Crystal & Symmetry & Case & Functional & Remark & Result \\
\hline
WP (tungsten monophosphide) & P6̄m2 & neutral Pᵢ, supercell size: 36 atoms, chemical potential limit: P-rich & LAK & doubtful: it includes the strain energy of another functional's geometry & formation enthalpy 6.0 eV \\
O3-type sodium thiochromite (112̄0) surface & - & t_film = 7.1 Å & HSEsol & - & largest atomic spin magnetic moment 2.913 Bohr magnetons \\
Ga₄AlAs₂Sb₃ & R3m & neutral V_Ga (site 1 of 4), 30-atom supercell, referenced to the pure elements & optB88-vdW & doubtful: it includes the strain energy of another functional's geometry & formation enthalpy 2.2 eV \\
B6P & R-3m & neutral P vacancy, 28-atom cell, P-rich & r2SCAN & doubtful: it includes the strain energy of another functional's geometry & formation enthalpy 6.6 eV \\
Si₄C₃Ge & Amm2 & - & PBEsol & - & DOS within ~0.4 eV of EF 0.114 states/eV per atom \\
AgCd & - & slab cut parallel to the (112̄0) plane, roughly 8 angstroms thick & revPBE & - & computed Eg 0.0 eV \\
Y3Au4 & R-3 & neutral N interstitial, 28-atom cell, Au-rich & r2SCAN & - & formation enthalpy -0.6 eV \\
L12 Fe₃Ni (111) surface & - & t_film = 6.0 Å & PBEsol & - & work function 5.0 eV \\
WTe₂ (tungsten(IV) telluride) & - & I_Te in a sheet, substitution level 1/24 & PBEsol & doubtful & substitution energy E_sub 1.0 eV \\
AgCu₄Al₅ & Cm & neutral Ag_Cu (next to 2 Ag, 7 Al and 3 Cu), simulation box of 30 atoms & PBE & - & DOS within ~0.4 eV of EF 0.199 states/eV per atom \\
ScTaPb₂Ge₂ & C2 & - & LDA & doubtful: it includes the strain energy of another functional's geometry & ΔE_mix vs. F222 ScTaGe₄ and F222 ScTaPb₄ 88.81 meV/atom \\
W₂MoSi₄Ge₂ (001) surface & C2 & t_film = 6.7 Å & PBE & - & specific surface energy 1.6 J/m^2 \\
Ga3AlAs3Sb & Pm & neutral Al vacancy, 32-atom cell, from the pure elements & LDA & doubtful: it includes the strain energy of another functional's geometry & formation enthalpy 3.2 eV \\
CaN₂ (calcium pernitride) & I4/mmm & neutral V_N, simulation box of 24 atoms & PBE & - & DOS within ~0.4 eV of EF 0.483 states/eV per atom \\
Ga₅As₄Sb (010) surface & Cm & t_film = 6.1 Å & PBEsol & - & average nearest-neighbor distance 2.463 Å; film thickness measured between the outermost atomic centers 4.837 Å; minimum distance between any two atoms 2.423 Å \\
GeTe (germanium(II) telluride) & - & slab cut parallel to the (112̄0) plane, ~13 Å thick, outermost Ge replaced by Pb & PBE & - & E_vac − E_CBM 3.7 eV \\